DFT results

rhombohedral Ba₃Lu₄O₉ (#146) by r²SCAN → percent change of axes for 1 percent of volume (a) 0.33, percent change of axes for 1 percent of volume (c) 0.35
skutterudite IrAs₃, free holes by r²SCAN with spin–orbit coupling (remark: The undoped crystal's own electrons and holes change the coefficient by 10 μV/K or more up to 10¹⁸ per cm³ at 600 K and up to 10¹⁸ at 900 K, and the second set's often at heavier doping and lower temperature too. Those values hang on the gap, and on giving electrons and holes the same relaxation time. r2SCAN usually makes a gap too narrow. HSE06 gives these bands a gap of 0.78 eV) → Seebeck coefficient at 600 K (doping 1e+18 per cm³) 248 μV/K, Seebeck coefficient at 600 K (doping 1e+19 per cm³) 116 μV/K
triclinic IrSi₃P₂ (#1) by r²SCAN → electron Frohlich coupling 0.123, electron polaron binding 4.5 meV, electron polaron mass 0.31 m_e, hole Frohlich coupling 0.148, hole polaron binding 5.4 meV, hole polaron mass 0.57 m_e
orthorhombic BaVN₂ (#64) by r²SCAN with spin–orbit coupling (remark: The undoped crystal's own electrons and holes change the coefficient by 10 μV/K or more up to 10¹⁸ per cm³ at 300 K, up to 10²⁰ at 600 K and up to 10²¹ at 900 K, and the second set's often at heavier doping and lower temperature too. Those values, of which some even have their sign reversed, hang on the gap, and on giving electrons and holes the same relaxation time. r2SCAN usually makes a gap too narrow) → undoped carriers of each sign (300 K) 2.9e+17 per cm³, undoped carriers of each sign (600 K) 2.5e+19 per cm³, undoped carriers of each sign (900 K) 1.6e+20 per cm³